Computed values

compound & lab value & theory & remark & ΔH$_{f}$ [eV/atom] \\
\hline
alpha-tin monoxide & formation enthalpy -68.4 kcal/mol (single crystal, 298 K) & DFT-LDA & doubtful: it includes the strain energy of another functional's geometry & -1.6 \\